First-principles data

AgPd₃Sr₂As₄ (P4̄m2)
functional: DFT (r2SCAN)
remark: metallic, and in good metals electrons carry most of the heat
B/G ratio: 2.77
longitudinal sound velocity: 4.25 km s⁻¹
shear wave velocity: 2.10 km s⁻¹
vm: 2.36 km s⁻¹
Debye temperature θD: 256 K
κL,min: 0.63 W/m-K

Y3Sb2Se (Immm)
functional: r2SCAN+rVV10
orbital-resolved DOS at EF for Y 4d (eV⁻¹ per Y atom): 0.45
orbital-resolved DOS at EF for Sb 5s (eV⁻¹ per Sb atom): 0.003
orbital-resolved DOS at EF for Sb 5p (eV⁻¹ per Sb atom): 0.087
orbital-resolved DOS at EF for Se 4p (eV⁻¹ per Se atom): 0.048

RuCaAsF (P4/nmm)
functional: DFT (r2SCAN)
per-atom electron population of the occupied Ru(4d) states: 7.5
DOS-weighted average of E − EF over occupied Ru 4d states: -2.41 eV
per-atom electron population of the occupied As(4s) states: 1.6
DOS-weighted average of E − EF over occupied As 4s states: -11.68 eV
per-atom electron population of the occupied As(4p) states: 3.7
DOS-weighted average of E − EF over occupied As 4p states: -3.90 eV

NpMnTlS₄ (P2₁/m)
functional: DFT (r2SCAN)
thallium electric field gradient (Vzz): 6.49 ×10²¹ V/m²
asymmetry parameter of the electric field gradient at Tl: 0.20
manganese electric field gradient (Vzz): 4.82 ×10²¹ V/m²
asymmetry parameter of the electric field gradient at Mn: 0.64
Mn NQCC (absolute value): 38.5 MHz
highest pure quadrupole resonance frequency of manganese: 10.8 MHz

Al₄AgCu₃Y₂ (P4̄m2)
functional: DFT (r2SCAN)
yttrium electric field gradient (Vzz): 3.25 ×10²¹ V/m²
asymmetry parameter of the electric field gradient at Y: 0.01
silver electric field gradient (Vzz): -3.46 ×10²¹ V/m²
asymmetry parameter of the electric field gradient at Ag: 0.00

PtIr₂Ca₂ (Immm)
functional: DFT (r2SCAN)
calcium electric field gradient (Vzz): -2.84 ×10²¹ V/m²
asymmetry parameter of the electric field gradient at Ca: 0.12
Ca NQCC (absolute value): 2.80 MHz
highest pure quadrupole resonance frequency of calcium: 0.600 MHz

InTaTi₆ (R3̄m)
functional: DFT (r2SCAN)
orbital-resolved DOS at EF for Ti 3d (eV⁻¹ per Ti atom): 0.96
orbital-resolved DOS at EF for Ta 5d (eV⁻¹ per Ta atom): 0.88
orbital-resolved DOS at EF for In 5s (eV⁻¹ per In atom): 0.023
orbital-resolved DOS at EF for In 5p (eV⁻¹ per In atom): 0.31

Bi₃Ba₆O (Cmc2₁)
functional: r2SCAN+rVV10
orbital-resolved DOS at EF for Ba 5d (eV⁻¹ per Ba atom): 0.32
orbital-resolved DOS at EF for Bi 6s (eV⁻¹ per Bi atom): 0.020
orbital-resolved DOS at EF for Bi 6p (eV⁻¹ per Bi atom): 0.085
orbital-resolved DOS at EF for O 2p (eV⁻¹ per O atom): 0.022